α-cristobalite SiO₂(101) with a single-silanol density of 4.9 nm⁻², band of the Si-O stretch of OH bonded to Si (mixed with the motion of the slab's own bonds; the higher in wavenumber of 2 such; 2 modes per cell) at the reacting site after the step O-SiMe3* + AlMe3 → O-AlMe2* + SiMe4 (earlier: SiMe3(NMe2) binds at O-H and loses NMe2 as HNMe2), lateral cell size 1.6 nm² | r²SCAN+rVV10 (remark: not checked against measurements; the product may have lower forms) | per-cell infrared absorption intensity for light polarized normal to the surface: 27 km/mol
adsorbate-free monoclinic WO₃(001), band of the W-O stretch of O bonded to Mo and W (mixed with the Mo-O stretch of O bonded to Mo and W; Mo-Cl stretch of Cl bonded to Mo; one mode per cell) at the reacting site after the step MoO2Cl2 → MoO2Cl* + Cl*, lateral cell size 1.1 nm² | DFT-PBEsol (remark: not checked against measurements; the product may have lower forms; less sure, as it couples to atoms that were held) | per-cell infrared absorption intensity for light polarized normal to the surface: 26 km/mol
β-Si3N4(0001) with 6.0 OH and 6.0 NH per nm², band of the Si-O stretch of OH bonded to Si (mixed with the antisymmetric Si-N stretch of NH bonded to two Si; one mode per cell) at the reacting site after the step O-H* + HfCl4 → O-HfCl3* + HCl, 1.5 nm² cell | DFT-PBEsol (remark: not checked against measurements; the product may have lower forms; rough, from few k-points) | integrated IR absorption intensity per cell, summed over both in-plane polarisations: 120 km/mol
Si(001)-(2×1) surface terminated with hydrogen except at the reaction site, band of the symmetric Si-H stretch of SiH3 bonded to Si (one mode per cell) at the reacting site after the step Si2H6(g) → SiH3* + SiH3* (at the two atoms of one dimer (bare Si and bare C)), lateral cell size 2.4 nm² | rev-vdW-DF2 (remark: not checked against measurements; the product may have lower forms) | per-cell infrared absorption intensity for light polarized normal to the surface: 4.2 km/mol
adsorbate-free Mo(110), band of the C-O stretch of O bonded to C and three Mo (one mode per cell) at the reacting site after the step W(CO)6 → W(CO)5* + CO*, lateral cell size 1.1 nm² | rev-vdW-DF2 (remark: not checked against measurements; the product may have lower forms) | per-cell infrared absorption intensity for light polarized normal to the surface: 0.2 km/mol
amorphous InGaZnO4 with 6.9 OH per nm², band of the Al-O stretch of O bonded to Al and two Zn (mixed with the skeletal bend at Zn bonded to four O; one mode per cell) at the reacting site before the step O-H* + O-AlCl2* → (O)2AlCl* + HCl (earlier: AlCl3 monomer binds at O-H and loses Cl as HCl), 1.2 nm² cell | r²SCAN+rVV10 (remark: not checked against measurements; one small patch, and a learned potential made the glass; other bonds also changed, which the equation doesn't show) | per-cell infrared absorption intensity for light polarized normal to the surface: 27 km/mol
Ru(0001) + 1/4 ML O (hcp hollows, 2×2), band of the C-C stretch of CH bonded to two C and Pt (mixed with the bend of CH bonded to two C and Pt; antisymmetric deformation of CH3 bonded to Pt; the highest in wavenumber of 4 such; one mode per cell) at the reacting site after the step Pt(MeCp)Me3 → C9H15Pt* + H* (Pt(MeCp)Me3 dissociates at a C-H bond of the ring's methyl), lateral cell size 1.0 nm² | rev-vdW-DF2 (remark: not checked against measurements; the product may have lower forms) | per-cell infrared absorption intensity for light polarized normal to the surface: 0.0 km/mol
hydroxylated wz-ZnO(101̄0) (surface densities in nm⁻²: terminal OH 3.0, bridging OH 3.0, H₂O 3.0), band of the Zn-O stretch of OH2 bonded to Zn (mixed with the antisymmetric Zn-O stretch of OH bonded to three Zn; 4 modes per cell), lateral cell size 1.3 nm² | DFT-PBEsol (remark: not checked against measurements; rough, from few k-points) | integrated IR absorption intensity per cell, summed over both in-plane polarisations: 170 km/mol